Computed values

formula & case & method & remark & isotropic ⁶⁷Zn hyperfine coupling constant [MHz] & smallest-magnitude principal value of the ⁶⁷Zn hyperfine tensor [MHz] & intermediate-magnitude principal component of the zinc-67 hyperfine interaction [MHz] & zinc-67 principal hyperfine parameter A of largest magnitude [MHz] \\
\hline
amorphous InGaZnO4 (cooled at 3 K/ps) & Zn atom (neighbours O at 1.92, 1.97, 2.01 and 2.12 Å; nearest metal Ga at 2.80 Å; 1.83 Å from the defect) at an O vacancy (charge +1; the missing O was bonded to 1 In, 1 Ga and 1 Zn; nearest metals Ga at 1.6 Å, Zn at 1.8 Å, In at 2.0 Å, Zn at 3.4 Å and In at 3.4 Å) & LAK on r²SCAN geometries & not checked against measurements; a learned potential made the glass; the isotropic part lacks core polarization; this form is never the stable one in HSE06 & 21.7 & 19.2 & 20.6 & 25.3 \\